DFT results

According to r²SCAN, the point defect In_Pb (site 2 of 2) in Pb2TiSnO6 [R3, No. 146] (1 in 8) has a total spin moment per cell of 1 μB and a largest local magnetic moment (spin contribution) of 0.228 μB.
At the vdW-DF2 level, a neutral Sn vacancy in a sheet of Cu2SnCl6 (36-atom cell) shows a total spin moment per cell of 4 μB and a largest local magnetic moment (spin contribution) of 0.372 μB.
According to MS-B86bl, the point defect Cl_S in Cs4SSe [R-3m, No. 166] (1 in 4) (remark: doubtful: the moment doesn't fit the electron count, so bands are partly filled on this k-mesh) has a total spin moment per cell of 0.748 μB and a largest local magnetic moment (spin contribution) of 0.005 μB.
At the GGA-PBEsol level, the point defect Na_Y in A-type yttria [P-3m1, No. 164] (1 in 18) (remark: doubtful) shows a total spin moment per cell of 1.789 μB and a largest local magnetic moment (spin contribution) of 0.121 μB.